First-principles data

## CaIn3 [Pm-3m], (111) surface
DFT (r2SCAN) results
surface energy: 0.59 J/m^2